DFT results

Q: What does r2SCAN meta-GGA give for Pd7GaGe2 [I4/mmm]?
A: The bulk resistivity times mean free path along the axis where the product is largest is 19.2 ×10⁻¹⁶ Ω m².

Task: estimate the r2SCAN meta-GGA result for La6Ru2RhPt [R3].
Answer: bulk resistivity times mean free path along the axis where the product is largest 32.6 ×10⁻¹⁶ Ω m²

Task: estimate the r²SCAN+rVV10 result for Rb2ThPuS4 [P2/m].
Answer: bulk resistivity times mean free path along the axis where the product is largest 764 ×10⁻¹⁶ Ω m²

Task: estimate the r²SCAN+rVV10 result for GaSi2Te6 [C2/c].
Answer: bulk resistivity times mean free path along the axis where the product is largest 129 ×10⁻¹⁶ Ω m²

Task: estimate the r2SCAN meta-GGA result for Na2MnScS4 [P2/m].
Answer: bulk resistivity times mean free path along the axis where the product is largest 193 ×10⁻¹⁶ Ω m² and spin polarisation of the current 100 %

Task: estimate the r2SCAN meta-GGA result for Mn3Ni5 [Cmmm].
Answer: bulk resistivity times mean free path along the axis where the product is largest 17.7 ×10⁻¹⁶ Ω m² and spin polarisation of the current 28 %

Q: What does r2SCAN meta-GGA give for BaRhZn2 [R3m]?
A: The bulk resistivity times mean free path along the axis where the product is largest is 38.8 ×10⁻¹⁶ Ω m².

Task: estimate the r2SCAN meta-GGA result for Sc2CoCu [P4/mmm].
Answer: bulk resistivity times mean free path along the axis where the product is largest 25.7 ×10⁻¹⁶ Ω m²

Q: What does r2SCAN meta-GGA give for Pd2Pt9In [P4/mmm]?
A: The bulk resistivity times mean free path along the axis where the product is largest is 11.7 ×10⁻¹⁶ Ω m².

Task: estimate the r2SCAN meta-GGA result for Sc5CoNi4 [P4/mmm].
Answer: bulk resistivity times mean free path along the axis where the product is largest 26.7 ×10⁻¹⁶ Ω m²

Task: estimate the r2SCAN meta-GGA result for Zr5NbRu4 [P4/mmm].
Answer: bulk resistivity times mean free path along the axis where the product is largest 29.0 ×10⁻¹⁶ Ω m²

Task: estimate the r2SCAN meta-GGA result for Li5Pt2Si [P-4m2].
Answer: bulk resistivity times mean free path along the axis where the product is largest 22.9 ×10⁻¹⁶ Ω m²